Calculated properties

Task: estimate the MACE-MPA-0 (machine-learned potential) result for In2SnGeTe4 [P-1] (P-1 order).
Answer: K0 39 GPa

Task: estimate the MS-PBEl result for AlBaLaO₄ [I4mm, No. 107].
Answer: average electron effective mass 0.64 m_e

Task: estimate the SevenNet-0 (machine-learned potential) result for GeO₈SiTi₂ [Pmma, No. 51].
Answer: G_VRH 119.6 GPa, aggregate Young's modulus Y (VRH) 302.2 GPa, isotropic Poisson ratio (VRH) 0.263, polycrystalline P-wave velocity 9.001 km s⁻¹, transverse elastic wave velocity in the polycrystal 5.102 km s⁻¹ and Debye temperature derived from elastic moduli 790.0 K

Task: estimate the PET-OMat-S (machine-learned potential) result for Co3PtAl2 [Cm].
Answer: K0 161 GPa

Task: estimate the GGA-PBEsol result for AlFe₆Ge₂ [P-62m, No. 189].
Answer: cell volume per atom 11.8 Å³/atom

Task: estimate the r²SCAN result for Nb₁₀Sn₇ [P-31m, No. 162].
Answer: K0 154 GPa

Q: What does EV93 give for Ge2SeTe [Cm] (+1.5% biaxial strain in the (001) plane)?
A: The theoretical Eg (direct) is 0.790 eV.

Q: What does GGA-PBEsol give for UH2O4 [Cmce] (+3% biaxial strain in the (100) plane)?
A: The mh* (harmonic average over directions) is 2.057 m_e, the E_strain is 6.028 meV atom⁻¹ and the avg. in-plane stress (+ = tension) is 2.761 GPa.

Q: What does r²SCAN give for Be₄FeGe [F-43m, No. 216] (at the lattice parameters of Be₄FeSi)?
A: The average nearest-neighbour interatomic distance is 2.161 Å and the average of the 16 shortest interatomic distances from the Ge site is 2.438 Å.

Q: What does r²SCAN give for lithium ruthenate (Li₂RuO₃) [Immm, No. 71]?
A: The magnetic moment per atom is 0.33 μB per atom.

Task: estimate the SevenNet-l3i5 (machine-learned potential) result for Pd3CoPtNi5 [Pm] (+1.5% biaxial strain in the (001) plane).
Answer: E_strain 2.862 meV atom⁻¹ and avg. in-plane stress (+ = tension) 2.033 GPa

Q: What does EAM (force field) give for Ta3FePt [Cmme] (remark: without LO-TO splitting)?
A: The highest phonon wavenumber at q = 0 (without LO–TO splitting) is 210 cm-1.